r²SCAN+rVV10 run on Sr7Bi3O2 (space group I4/mmm, No. 139) finished: max. phonon frequency = 355 cm^-1, phonon band center = 127 cm^-1, Debye temperature θD from the average phonon frequency = 244 K, largest phonon band gap = 26 cm^-1, zero-point energy = 23.7 meV atom⁻¹, specific heat at constant volume at 298 K = 0.225 kJ/(kg K)